Q: What does DFT (r2SCAN) give for an O atom (bonded to 1 In, 2 Ga and 1 Zn; 2.91 Å from the defect) at an O vacancy (charge +2; the missing O was bonded to 2 In and 1 Ga; nearest metals Ga at 2.4 Å, In at 2.5 Å, In at 2.5 Å, Ga at 3.0 Å and Zn at 3.1 Å) in amorphous InGaZnO4 (remark: not checked against measurements; a learned potential made the glass; without the cell's charged background, about 0.2 eV higher per unit of positive charge; with the core hole its sign may differ)?
A: The O 1s XPS binding energy shift (initial-state approximation) referenced to the mean of all O sites in the defect-free film is 0.73 eV and the initial-state O 1s core-level shift (CLS) from the same atom's binding energy in the pristine structure is 0.35 eV.